Calculations on Cd2 K4 Pb1 Sn1 (Amm2) with r²SCAN yield a minimum Cd–Sn interatomic distance of 2.79 Å, a minimum Cd–Pb interatomic distance of 2.85 Å, a minimum K–Sn interatomic distance of 3.74 Å and a minimum K–Pb interatomic distance of 3.75 Å. With r²SCAN, we obtain for Ir1 Mg1 Rh6 (Fm-3m) a minimum Mg–Rh interatomic distance of 2.70 Å and a minimum Rh–Ir interatomic distance of 2.70 Å. Calculations on UCoGe (P63/mmc) with r²SCAN yield a minimum Co–Ge interatomic distance of 2.44 Å and a minimum U–Co interatomic distance of 3.00 Å. Calculations on Br6 Ce1 Ni1 (P-31m) with r2SCAN+U+rVV10 yield a minimum Ni–Br interatomic distance of 2.58 Å and a minimum Ce–Br interatomic distance of 2.78 Å. Calculations on ErRh3B (Pm-3m) with r²SCAN yield a minimum Rh–B interatomic distance of 2.08 Å and a minimum Er–Rh interatomic distance of 2.94 Å. With r2SCAN+rVV10, we obtain for C10H11N3O2S (Cc) a minimum H–N interatomic distance of 1.02 Å, a minimum C–H interatomic distance of 1.08 Å, a minimum C–O interatomic distance of 1.23 Å, a minimum C–N interatomic distance of 1.34 Å, a shortest C–C bond length of 1.39 Å and a minimum C–S interatomic distance of 1.75 Å. With r2SCAN+rVV10, we obtain for P1 Te2 V2 (R-3m) a minimum V–P interatomic distance of 2.40 Å and a minimum V–Te interatomic distance of 2.74 Å. With r²SCAN, we obtain for Fe8 Hf3 Mo1 (R3m) a shortest Fe–Fe bond length of 2.45 Å, a minimum Hf–Fe interatomic distance of 2.82 Å and a minimum Mo–Fe interatomic distance of 2.87 Å.